Compound  Space group  System  Functional  Result
Ti3Re4Si  Pmmm  -  DFT-r2SCAN  density of states within about 0.2 eV of the Fermi level 0.782 states/eV per atom
Mo4AlRuN2  P-6m2  -  DFT-PBEsol  density of states within about 0.2 eV of the Fermi level 0.629 states/eV per atom
Pd2CuSn4  R-3m  +2% equibiaxial strain in (11-20)  r2SCAN+SOC  density of states within about 0.2 eV of the Fermi level 0.363 states/eV per atom
Mo3Pt2Cu3  R32  -  DFT-r2SCAN  density of states within about 0.2 eV of the Fermi level 0.509 states/eV per atom; shear modulus (Hill average) 72.86 GPa; Young's modulus (Hill average) 195.1 GPa; elastic constant C11 311.4 GPa; elastic constant C12 138.7 GPa; elastic constant C13 139.4 GPa